BaCa7Pb16 (Pm, monoclinic) / HISS (remark: doubtful: the cell and its end members may not have kept one structure) / alloy formation enthalpy from the Pnma parent compounds BaPb2 and CaPb2 14.37 meV/atom